Within r2SCAN, CuMnS2 in I-42d, No. 122 is found to have an energy of formation of -0.69 eV per atom.
NpSb2O6 in C2/m, No. 12 was studied in r2SCAN+rVV10, where its energy of formation equals -2.16 eV per atom.
Ta5Rh in C2/m was studied in r2SCAN, where its energy of formation equals -0.25 eV per atom.
Within r2SCAN+rVV10, BaCuSb2Te4 in Cmcm, No. 63 is found to have an energy of formation of -0.51 eV per atom.